| crystal | symmetry | system | functional | result |
|---|---|---|---|---|
| Ti₃VSi₄ | Pmmm | - | DFT-PBE | V/N 14.3 Å^3/atom |
| CuGaW2O8 | C2/c | +2% biaxial strain in the (100) plane | PET-MAD-S 1.6 (machine-learned potential) | elastic strain energy 6.599 meV atom⁻¹; average in-plane stress (tensile positive) 4.795 GPa |